r²SCAN+rVV10 gives a shorted capacitor of tetragonal (P4mm) BaTiO3 (001) between Pt(001) electrodes (17 cation planes thick, ending in TiO2, fcc Pt strained to fit the film, abrupt single-domain model, with Al in place of all the outermost cations at its top interface, polarized toward the top interface, reached by spontaneous reversal from the opposite polarity, planes counted from the interface that the polarization points away from) (remark: not checked against measurements) an average Bader charge of the cations in cation plane 13 of 2.30 e, an average Bader charge of the cations in cation plane 14 of 1.56 e, an average Bader charge of the cations in cation plane 15 of 2.30 e, an average Bader charge of the cations in cation plane 16 of 1.56 e and an average Bader charge of the cations in cation plane 17 of 2.49 e. r²SCAN+rVV10 predicts that the etch step *RuO2 + *Cl → RuO2Cl(g) (the Ru is an adatom, and takes Cl from the terrace) on Ru(10$\bar{1}$0) with a terrace Cl coverage of 1.1 nm⁻² (0.92 nm² cell) (remark: not checked against measurements; r2SCAN+rVV10's magnetism here may be an artefact) has a reaction energy to the adsorbed products, before desorption of 0.47 eV. r²SCAN+rVV10 gives the etch step *AlF2 + HF(g) → *AlF2-F + H (on 1 O), where F is shared with Al (HF splitting its H-F bond; once the site has reacted with 2 HF) on unpassivated surface of amorphous Al$_{2}$O$_{3}$ (at a site with one Al that starts bonded to F at 1.67, F at 1.75, O at 1.87, O at 1.89 and O at 1.94 Å, 1.11 nm² cell) (remark: not checked against measurements; a barrierless path may exist; a higher saddle may lie on the way; one patch of a glass that a learned potential made; other bonds change too; the molecule first splits at other atoms; the product isn't quite the equation's; the saddle covers only a later part of the step; the saddle covers only part of the step) a reverse barrier height of 0.21 eV. LAK on r²SCAN geometries predicts that an O atom (bonded to 2 In and 2 Zn; 3.49 Å from the defect) at an O vacancy (charge +2; the missing O was bonded to 2 In and 2 Zn; nearest metals Zn at 2.1 Å, In at 2.4 Å, Zn at 2.5 Å, In at 2.7 Å and In at 3.2 Å) in amorphous oxide of In and Zn in the atomic ratio 2:1 (remark: such values missed their lab check; a learned potential made the glass) has a ¹⁷O QCC (C_Q) of 2.76 MHz. PBEsol gives an isolated C adatom on Nb(100) (remark: the same calculation in r2SCAN+rVV10 missed its lab check on barriers) a lowest-barrier direction's hop activation energy of 1.941 eV. r²SCAN+rVV10 predicts that the reaction Si-O + H2S → Si-SH + H-O of one molecule with one Si-O bond in porous OSG (SiCOH) network of composition Si$_{27}$C$_{18}$O$_{45}$H$_{54}$ with three Si atoms for every two methyl groups (at one 1.63 Å bond picked for a low product, with the attacked Si bonded to 3 O and 1 C, and the leaving O to 2 Si at an angle of 151° to the bond, at the transition state) (remark: the glass is a bond-switching model) has a net charge on the attacked Si by Bader partitioning of 3.00 e, a net Bader charge on the departing O of -1.54 e, a partial charge (Bader) on the molecule's S of -0.60 e and a QTAIM charge of the transferred H atom of 0.63 e. RPBE at r²SCAN's lattice predicts that interstitial H next to interstitial H in CuAu-I ordered InGaAs2 [P-4m2] (In and Ga in alternate (001) planes (the real alloy is mostly random), charge 0, Cs symmetry, local vibrational mode: the 3rd highest of 4, mainly a rattling of the whole H2 molecule) has an ω$_{harm}$ (64-site cell, 1 k-point) of 625 1/cm. optB88-vdW//rev-vdW-DF2 gives Ti(CH3)2Cp2 adsorbed on Si-terminated C54-TiSi2(111) precovered with 8.8 Cl per nm² (1.82 nm² cell) (remark: the same calculation in rev-vdW-DF2 missed its lab check on clean surfaces; the surface itself rearranges; the layer rearranges into a lower form than its reference; may include a further rebuilding of the surface; it binds differently on the clean surface) a shift in adsorption energy vs. the clean surface (positive if weaker) of -0.17 eV. r²SCAN+rVV10 gives the reaction N-H* + Ti(OiPr)4 → N-Ti(OiPr)3* + iPrOH (first ligand exchange) on TiN(111), with a full layer of NH in the places of the next N (0.93 nm² cell) (remark: crowded by its periodic images) a transition-state Bader charge of the reacting Ti atom of 2.26 e and a transition-state Bader charge of the reacting O atom of -1.19 e. LAK with a full core hole on r²SCAN geometries gives an O atom (neighbours Ga at 1.83 Å (which has 5 O), Zn at 1.92 Å (4 O), Zn at 1.93 Å (3 O); 2.93 Å from the defect) at an O vacancy (charge 0; the missing O was bonded to 1 Ga and 3 Zn; nearest metals Zn at 1.4 Å, Zn at 1.8 Å, Zn at 1.8 Å, Ga at 3.2 Å and Zn at 3.2 Å) in amorphous oxide of Ga and Zn in the atomic ratio 1:2 (1 eV broadening, energy scale calibrated to ZnO's measured peak) (remark: not checked against measurements; a learned potential made the glass; includes a lasting rearrangement of the glass) a X-ray absorption cross-section σ at O K-edge peak 1 of 2 of 1.11 Mb and a peak absorption cross section at the oxygen K edge (2nd peak out of 2) of 0.36 Mb. r²SCAN+rVV10 predicts that polar orthorhombic ZrO$_{2}$ (space group 29) with cation-site Ga at 6.25% and compensating O vacancies on 1.56% of the O sublattice ((111) film at 0% biaxial strain, one quasi-random Zr30Ga2O63 cell, uniform polarization reversal through the tetragonal structure) (remark: not checked against measurements; the reversed state isn't stable) has a kinetic barrier to reach the tetragonal polymorph of 10.2 meV per formula unit. optB88-vdW//rev-vdW-DF2 predicts that the reaction CH3CH2I* → CH3CHI* + H* on Mo(110) precovered with 5.3 Br per nm² (1.12 nm² cell) (remark: the same calculation in rev-vdW-DF2 missed its lab check on clean surfaces' barriers; the layer rearranges into a higher form than its reference, and a lower one may exist; the path may rise further; only an estimate, as no saddle converged; further bonds break past the saddle; the top lies below the separated reactants or products) has an E$_{a}$ from the adsorbed reactant of 0.26 eV. r²SCAN with HSE06 band edges gives F$_\text{P}$ in InAlP$_{2}$ [P$\bar{4}$m2, no. 115] a (+2/0) charge transition level above the VBM of 0.64 eV and a (+2/0) charge transition level below the CBM of 1.62 eV. ωB97X-D3(BJ) gives the gas-phase abstraction Cu(P(CH3)3)Cp + NH2 → Cu(P(CH2)(CH3)2)Cp + NH3 a Hirshfeld atomic charge of copper in product 1 of 0.28 e, an interatomic distance R(N-H) of the newly created bond in the second product of 1.01 angstrom, a Mayer bond index for the N-H bond formed in the second product of 1.00 and a Hirshfeld (stockholder) charge on the second product's N atom of -0.33 e. rev-vdW-DF2 predicts that the reaction AlH(CH3)2* → Al(CH3)2* + H* on Al-terminated RuAl(100) precovered with 1.9 dmbd per nm² (1.61 nm² cell, dmbd: 2,3-dimethylbutadiene) (remark: this method missed its lab check on clean surfaces' barriers; the clean surface's cell may differ in width) has a ΔE$_{TS}$ relative to the clean surface (gas-phase reference for both) of 0.42 eV. r²SCAN+rVV10 predicts that the etch step (*N)2SiF2 + HF(g) + NH3(g) → (*N)SiF3 + *NH + NH3(g) (HF breaking the Si-N back bond, with NH3 as the proton's relay; once the site has reacted with 1 HF) on amorphous Si3N4 with 4.3 NH2 and 4.3 NH per nm² (at the Si that starts bonded to F at 1.59, F at 1.60, N at 1.71 and N at 1.73 Å, whose 1.71 Å bond breaks, 1.16 nm² cell) (remark: one patch of a glass that a learned potential made; one site of one small amorphous model; the surface is metastable, as it has a lower form) has a zero-point energy correction to the barrier relative to the adsorbed reactant of -0.03 eV, a ΔE$_{ZPE}$ of the transition state vs. separated reactants of 0.12 eV and a change in zero-point energy on co-adsorption of the two molecules before they react of 0.15 eV.